Simulation summary

compound; case; theory; remark; result
Sn-doped polar orthorhombic ZrO₂ (Pca2₁) with Sn on 6.25% of cation sites; (001)-oriented film at +2% epitaxial strain, biaxial, one Zr₃₀Sn₂O₆₄ special quasirandom structure, uniform switching in which polar layers become spacers and vice versa; HSE06 on r2SCAN+rVV10 geometries; "not checked against measurements; the path passes a structure below both polar states; may be too low, as this method's own top may lie elsewhere"; switching barrier 3.0 meV per formula unit
polar orthorhombic (Pca21) Hf0.75Zr0.25O2 with Y on 12.5% of the cation sites and compensating vacancies on 3.12% of the O sites; stress-free, one quasi-random Hf21Zr7Y4O62 cell, lowest unconstrained path found for polarization reversal in 32 formula units; r²SCAN; "not checked against measurements; its saddle is one of uniform reversal"; switching barrier 33.5 meV per formula unit
HfO₂ (polar orthorhombic Pca2₁) doped with Gd on 6.25% of the cation sublattice and charge-balanced by vacancies on 1.56% of O sites; +2% biaxially strained (111) film, disorder represented by a single Hf₃₀Gd₂O₆₃ SQS, concerted polarization flip via Pbcm as the oxygens pass between cations from one side of their plane to the other; HSE06 on r2SCAN+rVV10 geometries; not checked against measurements; switching barrier 196.9 meV per formula unit
polar orthorhombic (Pca21) Hf0.5Zr0.5O2 with Sc on 12.5% of the cation sites and compensating vacancies on 3.12% of the O sites; (001) film at 0% biaxial strain, one quasi-random Hf14Zr14Sc4O62 cell, uniform polarization reversal with the polar and spacer layers swapping roles; r2SCAN+rVV10; not checked against measurements; "switching barrier 38.8 meV per formula unit; energy of the reversed state relative to the start, with the dopants left in place 28.2 meV per formula unit; spontaneous polarization (half the charge switched along c) 40.8 μC/cm²"